First-principles data

According to r2SCAN+rVV10, a pseudomorphic Mo bilayer on the Ru(0001) surface (remark: the added element's arrangement is assumed) has an ε_d − E_F of surface-layer Mo of -0.12 eV.